Computed values

Ce2Ni5C3 (space group P4/mbm), Si substituting for C (7-fold site), 1 in 12 by DFT-PBEsol -> DOS near EF (about ±0.4 eV) 2.001 states/eV per atom, spin polarisation in the vicinity of the Fermi level 36.72 %, M_tot per cell 3.83 μB, largest local spin magnetic moment μ_spin 0.427 μB
Bi2SSe2(001) slab (space group Pnma), 11.5 Å film by r2SCAN+rVV10 -> IP 5.68 eV
cadmium polonide(110) slab (space group F-43m), 7.1 Å film by DFT-PBEsol -> electron affinity 3.94 eV
Cu2LaNi(11-20) slab (space group R3m), 6.2 Å film by vdW-DF3-opt1 -> vacuum work function 3.63 eV
Ge3RhSr (space group I4mm), neutral antisite Ge on the Rh sublattice (Ge_Rh), 25-atom cell, from the pure elements by DFT-HSE06 (remark: doubtful: it includes the strain energy of another functional's geometry) -> ΔEf 2.09 eV
Fe3Mn2Ni3Pt2(110) slab (space group P4mm), 3.7 Å film by DFT-r2SCAN (remark: not the ground state; doubtful) -> spin polarisation in the vicinity of the Fermi level -56.79 %
Pb4S2SeTe(100) slab (space group C2/m), 14.0 Å film by DFT-r2SCAN -> average distance from each atom to its closest neighbor 2.823 Å, slab thickness between the outermost nuclei 14.03 Å, minimum nearest-neighbour distance 2.624 Å
KTe5Tl (space group Cm), substitutional Pb impurity at the Tl site (Pb_Tl), 1 in 4 by DFT-r2SCAN -> substitutional energy 0.06 eV
Ir5Sc4Y (space group P4/mmm) by DFT-HSE06 -> calculated gap between the highest occupied and lowest unoccupied levels 0.000 eV
PtPd3Se8 (space group C2/m), neutral Pd vacancy (site 1 of 2), 36-atom cell by v2-sregTM -> DOS near EF (about ±0.4 eV) 0.366 states/eV per atom
Nb13W3 (space group Amm2), neutral W vacancy (V_W) (next to 7 Nb and 1 W), 32-atom cell, Nb-rich by DFT-r2SCAN -> ΔEf 2.81 eV
In3P2Sb(110) slab (space group Cmc21), 8.4 Å film by DFT (LDA) -> IP 5.31 eV